Q: What does SevenNet-0 (machine-learned potential) give for orthorhombic GeO8SiSn2 (Pmmm, orthorhombic)?
A: The incompressibility is 219 GPa.

Q: What does PET-OMat-S (machine-learned potential) give for monoclinic C2N4Nb3Ta3 (Cm, monoclinic)?
A: The incompressibility is 284 GPa.

Q: What does MACE-MPA-0 (machine-learned potential) give for TiSiO4 (I41md)?
A: The incompressibility is 244 GPa.

Q: What does MACE-MPA-0 (machine-learned potential) give for Cs4NaLiSb2Cl12 (I4/mmm)?
A: The incompressibility is 15 GPa.